| Compound | Space group | Case | Method | Remark | Result |
|---|---|---|---|---|---|
| B2 AlRh | Pm-3m | - | SCAN | - | DOS within ~0.2 eV of EF 0.239 states/eV per atom; average vF 6.034 10⁵ m/s |
| Zr3S4Te2 | P-3m1 | (0001) plane strained biaxially by +1% | r²SCAN | - | DOS within ~0.2 eV of EF 0.176 states/eV per atom |
| MgSc2Ga | Fm-3m | - | HSE | - | DOS within ~0.2 eV of EF 0.452 states/eV per atom; average vF 4.370 10⁵ m/s |
| AlNi2Sr | R-3m | - | GGA-PBEsol | - | DOS within ~0.2 eV of EF 0.581 states/eV per atom; average vF 4.193 10⁵ m/s; arithmetic mean of the Voigt and Reuss shear moduli 32.11 GPa; Young's modulus (Voigt–Reuss–Hill average) 83.49 GPa; stiffness matrix element C11 157.7 GPa; stiffness matrix element C12 71.37 GPa |
| Cu3YP | I4mm | - | DFT-LDA | - | DOS within ~0.2 eV of EF 0.381 states/eV per atom |
| NbGe2 | I4/mmm | - | mBEEF | - | DOS within ~0.2 eV of EF 0.300 states/eV per atom; average vF 7.121 10⁵ m/s |
| hcp Cd | - | -2.25% axial strain along [11-20] at fixed cross-section | GGA-PBEsol | - | DOS within ~0.2 eV of EF 0.272 states/eV per atom; orientationally averaged unscreened plasma frequency 8.129 eV; direction-averaged ρλ 11.25 10⁻¹⁶ Ω m²; strain energy 3.640 meV per atom; axial stress under uniaxial loading (tensile positive) -2.570 GPa |
| CuSr2Ge | R3m | - | HSE | - | DOS within ~0.2 eV of EF 0.566 states/eV per atom; average vF 3.888 10⁵ m/s |
| GaB2NSb2 | P3m1 | - | TASK | - | DOS within ~0.2 eV of EF 0.071 states/eV per atom |
| CuPtBa | P-6m2 | - | GGA-PBEsol | - | DOS within ~0.2 eV of EF 0.401 states/eV per atom; average vF 5.830 10⁵ m/s; orientationally averaged unscreened plasma frequency 3.964 eV; ħω_p,ab 4.455 eV; Drude plasma energy ħω_p along the c axis 2.731 eV; direction-averaged ρλ 19.03 10⁻¹⁶ Ω m² |
| In2Sn3AgAu2 | C222 | using the Au2Ni3AgIn2 cell parameters | vdW-DF2 | - | DOS within ~0.2 eV of EF 0.386 states/eV per atom |
| NbHf3CN3 | Pmmm | using the Hf3ZrCN3 cell parameters | HSE | - | DOS within ~0.2 eV of EF 0.251 states/eV per atom |
| FeMn5 | P-62m | +3.38% shear, axes [11-20] and [1-100] | LAK | - | DOS within ~0.2 eV of EF 1.185 states/eV per atom |
| PdTaGeSi | Pmn2_1 | - | vdW-DF-cx | - | DOS within ~0.2 eV of EF 0.525 states/eV per atom |
| Pt3Ir | Pm-3m | using the IrRh3 cell parameters | GGA-PBEsol | - | DOS within ~0.2 eV of EF 1.297 states/eV per atom; orientationally averaged unscreened plasma frequency 8.993 eV; direction-averaged ρλ 3.765 10⁻¹⁶ Ω m² |
| W2LaSi2C | P4/mmm | - | OFR2 | - | DOS within ~0.2 eV of EF 0.401 states/eV per atom |
| Ni2B | I4/mcm | [001] axis strained uniaxially by -2.4% | OFR2 | - | DOS within ~0.2 eV of EF 0.635 states/eV per atom; strain energy 4.774 meV per atom; axial stress under uniaxial loading (tensile positive) -7.290 GPa |
| AlIrZr | P6_3/mmc | - | vdW-DF-C09 | - | DOS within ~0.2 eV of EF 0.445 states/eV per atom |
| TaZr2SiC4 | P3m1 | (11-20) plane strained biaxially by +1.5% | SCAN | - | DOS within ~0.2 eV of EF 0.392 states/eV per atom |
| ordered Ca2LaAl0.5In0.5O | I4/mmm | - | HISS | - | DOS within ~0.2 eV of EF 0.116 states/eV per atom |
| MnNi2 | Fd-3m | - | GGA-PBEsol | not the ground state | DOS within ~0.2 eV of EF 0.959 states/eV per atom; spin polarisation of the electronic states near the Fermi level -55.92 %; arithmetic mean of the Voigt and Reuss shear moduli 91.98 GPa; Young's modulus (Voigt–Reuss–Hill average) 235.5 GPa; stiffness matrix element C11 275.8 GPa; stiffness matrix element C12 130.1 GPa |
| ZrNbAl | P63/mmc | - | r²SCAN | - | DOS within ~0.2 eV of EF 0.412 states/eV per atom |
| hcp Ag | P63/mmc | -2% biaxial strain in the (11-20) plane | WC | - | DOS within ~0.2 eV of EF 0.279 states/eV per atom; average vF 13.44 10⁵ m/s |
| Rh3Sc | Pm-3m | using the TaRh3 cell parameters | HSE | - | DOS within ~0.2 eV of EF 0.591 states/eV per atom; average vF 5.467 10⁵ m/s |
| AuBaGe2 | R-3m | - | AM05 | - | DOS within ~0.2 eV of EF 0.329 states/eV per atom; average vF 6.730 10⁵ m/s |
| CoRuTa | P6_3/mmc | pressure: 6 GPa | DFT-LDA | - | DOS within ~0.2 eV of EF 0.651 states/eV per atom |
| AlNi4Ge3 | Im-3m | - | HSE | - | DOS within ~0.2 eV of EF 0.236 states/eV per atom |
| Sb3GaS4Te2 | Cm | - | r²SCAN | - | DOS within ~0.2 eV of EF 0.257 states/eV per atom |
| Mo5VGe2 | P-4m2 | using the TiMo5Ge2 cell parameters | r²SCAN | - | DOS within ~0.2 eV of EF 0.527 states/eV per atom |
| PbGa2PdCa | I4mm | - | GGA-PBEsol | - | DOS within ~0.2 eV of EF 0.345 states/eV per atom |
| Mo3Nb2Ta | P4/mmm | - | HSE | - | DOS within ~0.2 eV of EF 0.583 states/eV per atom; arithmetic mean of the Voigt and Reuss shear moduli 66.17 GPa; Young's modulus (Voigt–Reuss–Hill average) 181.8 GPa; stiffness matrix element C11 409.6 GPa; stiffness matrix element C12 157.5 GPa; stiffness matrix element C13 154.1 GPa |
| Hf2W2CN2 | Imm2 | - | GGA-PBEsol | - | DOS within ~0.2 eV of EF 0.459 states/eV per atom; arithmetic mean of the Voigt and Reuss shear moduli 145.2 GPa; Young's modulus (Voigt–Reuss–Hill average) 374.6 GPa; VRH Poisson's ratio 0.290; longitudinal sound speed in the polycrystalline material 5.686 km/s; polycrystalline transverse sound velocity 3.092 km/s |